Calculated properties

Within HSE06, Cs$_{3}$ReO$_{5}$ in Cmcm is found to have a computed least direct gap of 4.12 eV, a computed band gap with spin-orbit coupling of 4.07 eV and a computed least direct gap with spin-orbit coupling of 4.07 eV. Au2Te4Tl2U in C2/m, monoclinic was studied in r2SCAN+rVV10, where its largest spin moment within a sphere equals 2.23 μB. RhPd$_{5}$Al$_{6}$ in Cmmm was studied in r2SCAN, where its energy of formation equals -0.92 eV per atom. CrRh$_{4}$Zn$_{3}$ in P4/mmm was studied in r2SCAN (remark: metallic, and in good metals electrons carry most of the heat), where its bulk over shear modulus equals 2.28, its longitudinal sound speed equals 5.55 km/s, its transverse sound speed equals 2.92 km/s, its mean sound speed equals 3.27 km/s, its Debye temperature equals 410 K and its minimum lattice thermal conductivity equals 1.1 W/(m K). Hf$_{6}$InSb$_{2}$ in P$\bar{6}$2m was studied in r2SCAN, where its mean Bader basin volume (Hf) equals 18.6 Å³, its mean Bader basin volume (In) equals 25.7 Å³ and its mean Bader basin volume (Sb) equals 30.5 Å³. Within r2SCAN+rVV10, C$_{9}$H$_{9}$BrN$_{2}$O$_{4}$ in P$\bar{1}$ is found to have an elastic constant (C11) of 23.3 GPa, an elastic constant (C12) of 11.4 GPa, an elastic constant (C13) of 13.5 GPa, an elastic constant (C22) of 19.5 GPa, an elastic constant (C23) of 17.0 GPa and an elastic constant (C33) of 28.5 GPa. Within HSE06, Sr$_{2}$MnPaO$_{6}$ in I4/mmm is found to have a sizes of the largest moments within atomic spheres (Mn) of 3.30 μB. La$_{3}$Au$_{8}$Ga$_{3}$ in C2/m was studied in r2SCAN, where its energy of formation equals -0.73 eV per atom.